Calculated properties

HISS gives an O vacancy with added N near the interface of amorphous ZrO2 on amorphous Al2O3 (0.1 Å into the amorphous Al2O3 from interface 1) (remark: one site in one model; the passivant doesn't stay bonded at the defect; a nearby site is lower; a lower state of another sort isn't counted; includes a wider rearrangement of the stack; an unsure charge correction; its depth differs with its charge; the same calculation in HSE06 missed its lab check) a transition level above valence band of amorphous ZrO2 (+5/+4) of 1.24 eV.